monoclinic HfO2 [P21/c], C on O's site next to Sr on Hf's site, charge -1, spin 1/2, on the O site with 3 Hf at a mean 2.08 Å, about C1 symmetry, nucleus: O with 1 C at 1.47 Å and 3 Hf at 2.19 to 2.24 Å, 1.47 Å from the atom with the most spin by HSE06 → integrated p spin density inside the atomic PAW sphere 0.040 electrons
(2×1)-reconstructed Si(100) surface with each dimer atom capped by a single H, etch step Br2(g) → Br (held as an anion, near the surface but with no covalent bond to it) + Br (on a further Si and its neighbour Si), with the surface's Si-Si parted (the first reaction of Br2 near the Si-Si dimer bond of (*Si)2(*SiH)SiBr), 1.18 nm² supercell by transition-state theory on r2SCAN+rVV10 (remark: this method missed its lab check on barriers; another bond may react more easily) → log10 of the elementary-step rate per free surface site in s⁻¹ from the gas at p = 1 Torr and T = 25 °C 1.7, log10 of the elementary-step rate per free surface site in s⁻¹ from the gas at p = 1 Torr and T = 250 °C 1.9, log10 of the elementary-step rate per free surface site in s⁻¹ from the gas at p = 1 Torr and T = 600 °C 2.1, log10 k (k in s⁻¹, reaction from the adsorbed state, 25 °C) 6.3, log10 k (k in s⁻¹, reaction from the adsorbed state, 250 °C) 8.9, log10 k (k in s⁻¹, reaction from the adsorbed state, 600 °C) 10.3
a-TiSi2O6, reaction Si-O + H2O → Si-OH + H-O of one molecule with one Si-O bond, attack on Si with 4 O ligands, at one bond of length 1.66 Å selected for a low TS, leaving O attached to 1 Si and 1 Ti at 142° relative to the bond by transition-state theory on r2SCAN+rVV10 (remark: not checked against measurements; a learned potential made the glass; other bonds change too; the search is unsure in glasses with a metal; rough, as the saddle's unstable mode wasn't resolved; counted from a lower form of the glass; no tunnelling or back reaction) → log₁₀ k_eff (effective rate per bond in s⁻¹, equilibrium with 1 bar gas, 400 °C) 4.5, log₁₀ k_eff (effective rate per bond in s⁻¹, equilibrium with 1 bar gas, 900 °C) 4.5
zinc blende GaN with Mg on 8.33% of the cation sites and Sn on 8.33% of the cation sites, stress-free, one quasi-random Ga40Mg4Sn4N48 cell by r2SCAN+rVV10 → average effective coordination number of N 4.0, average first-shell bond length of N 1.964 Å
diamond-cubic germanium, C-vacancy complex (CGe–VGe), at the measured lattice, charge -3, spin 1/2, about Cs symmetry, nucleus: Ge with 3 Ge at 2.50 to 2.51 Å, 4.12 Å from the atom with the most spin, mean of 2 alike by PBEsol on HSE06 geometries (remark: the isotropic part lacks core polarization) → isotropic ⁷³Ge hyperfine constant -11.4 MHz, ⁷³Ge dipolar hyperfine constant T (A∥ = a_iso + 2T) -0.61 MHz
layered hexagonal (held flat) ZnO with Ti on 4.17% of the cation sites and compensating vacancies on 4.17% of the cation sites, stress-free, one quasi-random Zn44Ti2O48 cell by r2SCAN+rVV10 → volume per cation 22.38 Å³, unit-cell c/a ratio 1.302
sapphire (aluminum oxide), substitutional C impurity at the O site (CO), μ_tot(q = +4) = 0 μB, μ_tot(q = +3) = 1 μB by DD-r2SCAN (remark: it has rearranged away from the named sites; the same atoms are lower as another defect; an unsure charge correction; such values missed their lab check) → relaxation energy in charge state +4, from the equilibrium geometry of charge state +3 1.85 eV, HR factor, q = +4, starting at the q = +3 geometry 29, ħΩ (charge +4, +4/+3 configuration coordinate) 57 meV, relaxation energy in charge state +3, from the equilibrium geometry of charge state +4 2.06 eV, HR factor, q = +3, starting at the q = +4 geometry 31, ħΩ (charge +3, +4/+3 configuration coordinate) 62 meV
hydroxylated rutile SnO2(110) with 4.7 terminal and 4.7 bridging OH per nm², C atom (in C2H5O; bonded to 3 H and C) of the adsorbed product of the step OH* + EtOH → OEt* + H2O, coverage 0.78 × 10¹⁴ cm⁻² by PBEsol ΔSCF on r2SCAN+rVV10 geometries (remark: not checked against measurements; the product may have lower forms) → C 1s chemical shift relative to C bonded to 3 H and C in gas-phase EtOH -1.05 eV
decomposition of adsorbed Mo(N(CH3)2)2 to Mo(N(CH3)2)* + N(CH3)2* on the Si-terminated Mo5Si3(110) slab by r2SCAN+rVV10//rev-vdW-DF2 (remark: the same calculation in rev-vdW-DF2 missed its lab check) → barrier height from the adsorbed reactant to the transition state 0.55 eV
anatase TiO2 [I41/amd], Mg on Ti's site next to N on O's site, charge 0, spin 1/2, about Cs symmetry, nucleus: Ti with 5 O at 1.77 to 2.06 Å and 1 N at 2.02 Å, 2.02 Å from the atom with the most spin by r2SCAN on HSE06 geometries (remark: the sign means little, as η is near 1) → C_Q(⁴⁷Ti) 36.8 MHz
Si(OSiH3)2(SiH3)-H + H2O2 + HF reaction in water oxidizing the Si-H bond (cluster model of silicon's native oxide), microsolvated by 3 additional waters, 1 M etchant with its components preassociated, oxidation via a stepwise route by r2SCAN-D4/SMD//B3LYP-D4 (remark: this method missed its lab check; the change with temperature is unreliable) → log10 of the pseudo-first-order Eyring rate constant per bond in s⁻¹ at 80 °C and 1 mol/L preassociated etchant -0.2
N2H4 adsorbed on Rh(111) precovered with 1.3 hfac per nm², 1.57 nm² cell, hfac: hexafluoroacetylacetonate by RPBE//rev-vdW-DF2 (remark: the same calculation in rev-vdW-DF2 missed its lab check on clean surfaces; the clean surface's cell may differ in width) → coverage-induced change in adsorption energy from the clean surface (positive if weaker) -0.50 eV
reaction SiH3Cl* → SiH2Cl* + H* on Si-terminated PtSi(011) (axes b < a < c) precovered with 3.8 CH2CHCH2 per nm², 1.58 nm² surface supercell by r2SCAN+rVV10//rev-vdW-DF2 (remark: the same calculation in rev-vdW-DF2 missed its lab check on clean surfaces' barriers; it binds differently on the clean surface) → TS energy shift, covered minus clean surface, gas-referenced 0.65 eV
clean (110) surface of InP, recoil ejection of P from the surface, single trajectory, P bonded to 3 In atoms of the slab and 0.01 Å lower than the highest atom, given 6.791 eV of kinetic energy along the outward normal, 1.47 nm² supercell, T = 0 K by r2SCAN molecular dynamics → pull-back force on P at 100.95 fs 0.29 eV/Å
hexagonal vanadium disilicide (VSi2) [#180], randomly located oxygen interstitial defects (O_i), 12.2 defects per 100 lattice sites, initialized ferromagnetically by PBEsol (remark: the interstitials may not be on their most stable site) → RMS atomic displacement from lattice sites 0.21 Å, largest eigenvalue of the strain tensor relative to the volume-matched perfect crystal, in any cell, accurate to within 2 points 1.2 %, average CN (interstitial–Si) 2, average CN (interstitial–V) 2
orthorhombic YF3 [Pnma], Br on F's site, on the 4c site with 3 Y + 8 F neighbours at a mean 2.63 Å by r2SCAN with HSE06 band edges (remark: the host's gap may be too narrow) → (+/2+) defect level above the top of the valence band 2.16 eV, (+/2+) defect level below the bottom of the conduction band 8.10 eV, (0/+) defect level above the top of the valence band 2.69 eV, (0/+) defect level below the bottom of the conduction band 7.57 eV
gas-phase ligand exchange Cu(dmap)2 + Al(CH3)3 → Cu(dmap)(CH3) + Al(dmap)(CH3)2, dmap: 1-dimethylamino-2-propoxide by PBE0-D3(BJ)//ωB97X-D3(BJ) (remark: not checked against measurements) → enthalpy of activation at 298 K (doublet pathway, from separated reactants) -59.1 kJ mol⁻¹
Si vacancy with added 3 H near the interface of SiO2 on 4H-SiC(11-20), 2.3 Å deep in the 4H-SiC, measured from interface 1 by HSE06 (remark: one site in one model; this method missed its lab check) → Fermi level above the 4H-SiC VBM at which charge states 0 and -1 have equal formation energy 1.48 eV
the reaction Al(CH3)Cl* → AlCl* + CH3* on Al/Cu-terminated θ-CuAl2(101) by rev-vdW-DF2 → TS Al···C distance (bond cleavage) 2.44 Å, transition-state imaginary-mode wavenumber with immobile slab atoms, sign dropped 59 cm^-1, Bader charge on the adsorbate in the transition state (net) -0.31 e, zero-point energy correction to the forward activation energy -0.02 eV
tetragonal dititanium nitride (Ti2N) [#136], cleavage along the (100) plane, anti-rutile-type structure, cut between atomic planes 0.46 Å apart, with Ti outermost on both sides by r2SCAN → bonds cut per unit area of the cleavage plane 13.4 per nm², elastic stiffness C′_33 (x′_3 along the plane normal) 304 GPa
adsorbed Pt monomer on compressively strained Au(111) (1.5%, biaxial) by RPBE (remark: not checked against measurements) → adatom migration barrier for hopping in the most favorable direction 0.105 eV
cubic trimolybdenum silicide (Mo3Si) [#223], B interstitial migration, B2H6 and H2 partial pressures of 1 bar each, dilute-solution approximation, compound formation neglected by r2SCAN + harmonic transition-state theory (remark: not checked against measurements) → log10 permeability in atoms/(m·s) at 100 °C -22.5, log10 permeability in atoms/(m·s) at 400 °C 0.0, log10 permeability in atoms/(m·s) at 800 °C 10.5
Al(CH3)2 on Al/Rh-terminated RhAl(110) in the presence of preadsorbed CH2CHCH2 (3.0 × 10¹⁴ cm⁻²), 1.01 nm² surface supercell by optB88-vdW//rev-vdW-DF2 (remark: the same calculation in rev-vdW-DF2 missed its lab check on clean surfaces) → formation energy, ΔE_form, using solid Al, CH4 gas and H2 gas as references -0.41 eV, coverage-induced change in adsorption energy from the clean surface (positive if weaker) -0.21 eV
Ru substituting for Ni at the Σ9 (221)[1-10] symmetric tilt grain boundary in CsCl-type NiAl, 1.35 solute atoms per nm² by PBEsol + Landauer transport (remark: the same calculation in r2SCAN missed its lab check on pure metals' clean boundaries; a lower structure may exist; the solute hardly binds there; the solute's site lies off the boundary plane; may not be converged) → impurity-induced excess boundary resistance (resistance × area) -0.010 fΩ m², resistance-area product 1.05 fΩ m², mean probability of electron backscattering at the interface 52.7 %, area-normalised Landauer conductance, G/A 0.5034 ×10¹⁵ S/m²
gaseous SO2Br, name: bromodioxosulfur by binary-encounter-Bethe (BEB) theory on Hartree-Fock orbitals with an ωB97M-V threshold (remark: this method missed its lab check) → maximum total electron-impact ionization cross section 8.31 Å²
amorphous In-Ga mixed oxide with a molar In-to-Ga ratio of 1:5, O atom (bonded to 3 Ga; to 1 In and 3 Ga without the defect; 3.31 Å from the defect) at an O vacancy (charge +2; the missing O was bonded to 3 Ga; nearest metals Ga at 1.6 Å, Ga at 2.0 Å, Ga at 2.1 Å, In at 2.9 Å and Ga at 3.6 Å) by LAK on r2SCAN geometries (remark: such values missed their lab check; a learned potential made the glass) → oxygen-17 quadrupolar coupling C_Q 4.92 MHz
B1 magnesium oxide, substitutional Li impurity at the Mg site next to a substitutional Sc impurity at the Mg site (LiMg–ScMg), charge +1, spin 1/2, about Cs symmetry, nucleus: Sc with 6 O at 2.06 to 2.13 Å, part of the defect, 3.6 Å from the atom with the most spin by r2SCAN on HSE06 geometries (remark: transition-metal guests' couplings missed their lab check; HSE06, which gave the structure, may spread the hole too far) → a_iso(⁴⁵Sc) -1.15 MHz, ⁴⁵Sc dipolar hyperfine coupling constant T (A_∥ = a_iso + 2T) 0.19 MHz
amorphous Ga-Zn mixed oxide with a molar Ga-to-Zn ratio of 1:1, O atom (bonded to 1 Ga and 3 Zn at 1.82 to 2.11 Å), melt-quench model no. 5, without defects by HSE06 on r2SCAN geometries (remark: such values missed their lab check; a learned potential made the glass) → oxygen-17 quadrupolar coupling C_Q -2.66 MHz
GaAlAs2 (P-4m2) with Mg on 3.12% of the Al sites (3.4×10²⁰ cm⁻³), ordered alloy, periodic array of neutral dopants, at the undoped r2SCAN lattice, no spin-orbit coupling by r2SCAN (remark: not checked against measurements) → position of the Γ conduction-band minimum relative to E_c before doping 0.074 eV, doping-induced shift of the Γ valley relative to the conduction band edge -0.003 eV, undoped-host energy of the Γ–M conduction valley 0.94 of the way from Γ toward M, measured from the CBM 0.304 eV, change on doping in the energy of the conduction valley at 0.94 of the way from Γ to M relative to the band edge 0.005 eV
aqueous cleavage of the Ga-O bond of Ga(OH)2(H2O)-OSn(OH)3 (a cluster model of an oxide of In, Ga, Zn or Sn, such as IGZO or ITO) by H2O2 (keeping its O-O bond), 3 added explicit waters, c(etchant) = 1 mol/L, via initial addition of the new group to the metal by ωB97M-V/SMD//B3LYP-D4 (remark: this method missed its lab check; the change with temperature is unreliable; the metal has fewer neighbors than in many solids, so may react far more easily than its film; the metal may hold too few waters; ωB97M-V's barriers on metals are below measured ones; forms with a further bridge, which can be much lower, were left out) → free energy of activation ΔG_act (80 °C, max. rise from reactants or any prior minimum) 44.9 kJ mol⁻¹, log10 of the Eyring rate constant per bond (s⁻¹) at 80 °C and 1 M etchant 6.2
4H-silicon carbide [#186], substitutional P impurity at the Si site next to an interstitial F atom (P(Si)–F(i)), 4H polytype, charge +1, spin 1/2, on the quasi-cubic site of Si, about C1 symmetry, nucleus: C with 4 Si at 1.87 to 1.89 Å, 2.68 Å from the atom with the most spin by DD-PBE0 on HSE06 geometries (remark: this charge is never the stable one) → ¹³C isotropic hyperfine parameter a_iso 36.6 MHz, dipolar part of the ¹³C hyperfine interaction, (A∥ − A_iso)/2 6.21 MHz, spin density integrated over the atom's Voronoi cell 0.061 electrons
amorphous oxide with a metal composition of In:Ga:Zn = 1:3:2, O atom (bonded to 1 Ga and 3 Zn; to 1 Ga and 2 Zn without the defect; 2.89 Å from the defect) at an O vacancy (charge 0; the missing O was bonded to 1 In, 2 Ga and 1 Zn; nearest metals In at 1.6 Å, Ga at 2.0 Å, Zn at 2.1 Å, Ga at 2.2 Å and Zn at 3.6 Å) by LAK on r2SCAN geometries (remark: such values missed their lab check; a learned potential made the glass; the sign means little, as η is near 1) → oxygen-17 quadrupolar coupling C_Q 3.72 MHz